The (11-20) surface of rhombohedral Sr2AuN [R-3m, #166] (7.6 Å slab) was studied in DFT-LDA (remark: doubtful: it includes the strain energy of another functional's geometry), where its γ_surf equals 0.81 J m⁻². Within MACE-MPA-0 (machine-learned potential), tetragonal Co4Ga [I4/m, #87] is found to have a bulk modulus K of 172 GPa.